Simulation summary

Q: What does harmonic transition-state theory on RPBE//rev-vdW-DF2 give for the dissociation of adsorbed MoBr4 into adsorbed MoBr3 and Br on Mo(110) (remark: the path may rise further; it probably has a faster way to split; only an estimate, as no saddle converged; a reactant or product has no intact minimum; further bonds break past the saddle)?
A: The 200 °C forward rate constant, log10(k/s⁻¹) is 12.1, the 300 °C forward rate constant, log10(k/s⁻¹) is 12.1, the 400 °C forward rate constant, log10(k/s⁻¹) is 12.1 and the log10 of the reactive sticking coefficient at 300 °C is 0.0.

Task: estimate the rev-vdW-DF2 result for a 0°-aligned MoSe2/MoSe2 bilayer (bottom layer AbA, top layer BcB) (bottom-up stacking notation, uppercase anions, clamped-ion calculation with symmetric dual-gate doping and 300 K carriers, vacuum potentials extrapolated to the plane halfway between the outermost atoms and taken as top minus bottom) (remark: the same calculation in r2SCAN+rVV10 missed its lab check).
Answer: step in electrostatic potential with 3×10¹³ free holes per cm² -41.6 mV, step in electrostatic potential with 1×10¹³ free holes per cm² -50.0 mV, step in electrostatic potential with 0.3×10¹³ free holes per cm² -53.2 mV, potential step at zero carrier density -54.6 mV, out-of-plane potential step at electron sheet concentration ns = 0.3×10¹³ cm⁻² -50.9 mV and out-of-plane potential step at electron sheet concentration ns = 1×10¹³ cm⁻² -43.1 mV

Task: estimate the HSE06 on r2SCAN geometries result for the metal atom (of those within 4 Å) whose 1s level changes most at an O vacancy (charge +2) in amorphous In-Ga-Zn-O (In:Ga:Zn = 4:2:3) (remark: such values missed their lab check, which had only other elements; a learned potential made the glass; some sites include a lasting rearrangement of the glass).
Answer: mean magnitude of the ¹¹⁵In quadrupolar coupling constant C_Q over 8 sites where that atom is In 270 MHz, lower end of the range of ¹¹⁵In C_Q magnitudes at 8 indium sites 181 MHz, largest absolute ¹¹⁵In quadrupole coupling constant C_Q among 8 sites where the atom is In 385 MHz, 1σ dispersion in the magnitude of C_Q (e²qQ/h) for ¹¹⁵In over 8 indium sites 68 MHz, 3-site mean of the magnitude of C_Q = eQV_zz/h for In-115 bound to 4 O 246 MHz and 5-site mean of the magnitude of C_Q = eQV_zz/h for In-115 bound to 5 O 284 MHz

Task: estimate the DFT (PBEsol) result for Cu in an interstitial position in rhombohedral perovskite AlLaO3 (in the lowest-energy configuration along its migration path) (remark: rough, as the host's stress is far from linear; a rival form or path lies close; not checked against measurements).
Answer: lowest principal value of the elastic dipole tensor for q = +1, EF = E_VBM (positive = expansive) 12.7 eV, intermediate principal value of the force dipole tensor (elastic dipole, positive for dilation of the crystal) in the +1 charge state, EF at the valence band top 16.2 eV and P1 in the +1 charge state for EF = Ev (elastic dipole principal values ordered P1 ≥ P2 ≥ P3, positive for dilatation of the crystal) 26.3 eV